Task: estimate the r²SCAN result for TaVO5 (space group I4mm).
Answer: E_f -2.56 eV per atom